Crystal; Symmetry; Method; Nearest neighbours (Y–P) [Å]; Nearest neighbours (Y–Si) [Å]; Nearest neighbours (Y–Te) [Å]
Y4SiPTe2; P2/m; r²SCAN+rVV10; 2.84; 2.84; 3.12